Simulation summary

[r2SCAN+rVV10] tricarbonyl(2,3-dimethylbutadiene)ruthenium adsorbed on bare W(110), coverage 0.88 per nm², intact (remark: at best metastable, as a reacted form is lower in r2SCAN+rVV10): shortest bond from adsorbate Ru to surface W = 2.73 angstrom, shortest bond from adsorbate C to surface W = 2.16 angstrom, shortest bond from adsorbate O to surface W = 2.13 angstrom, largest-magnitude change in C-O bond length on adsorption (signed) = 0.220 angstrom, largest-magnitude change in Ru-C bond length on adsorption (signed) = 0.109 angstrom, largest Δr(C–C) upon adsorption = -0.015 angstrom